Computed values

Task: estimate the r2SCAN result for a (130)-oriented Hf3AlN surface [Cmcm, orthorhombic].
Answer: surface energy 1.9 J m-2

Q: What does r2SCAN give for ScTc2 [Fd-3m, cubic]?
A: The ρ_calc is 7.94 g/cm³, the atomisation energy per atom is 5.80 eV atom⁻¹ and the total DOS at the Fermi energy is 0.916 per eV per atom.

Q: What does r2SCAN give for ErNiSi [Pnma, orthorhombic]?
A: The ρ_calc is 8.57 g/cm³, the E_compound − E_competing phases is -30 meV/atom and the total DOS at the Fermi energy is 0.53 per eV per atom.

Task: estimate the r2SCAN+rVV10 result for a (001)-oriented Ra2PO2N2H surface [P212121, orthorhombic].
Answer: CBM depth below vacuum (semi-local functional) -1.07 eV and ionization energy (IE) calculated with a semilocal XC functional 2.76 eV